## hydrogen interstitial close to the amorphous Al$_2$O$_3$/amorphous SiO$_2$ interface, 2.5 Å from interface 2 in a-Al$_2$O$_3$, bonded to 1 O for q = +1 and to 2 Al for q = -1
HSE06 results
remark: one site in one model; a metastable level; its depth differs with its charge; this method missed its lab check
trap energy E$_T$ − E$_V$ for the +1/0 transition, with respect to the a-Al$_2$O$_3$ valence band: 5.19 eV
depth of the (+1/0) defect level below the conduction band edge of amorphous Al$_2$O$_3$: 0.25 eV
trap energy E$_T$ − E$_V$ for the +1/0 transition, with respect to the a-SiO$_2$ valence band: 5.67 eV
depth of the (+1/0) defect level below the conduction band edge of amorphous SiO$_2$: 1.80 eV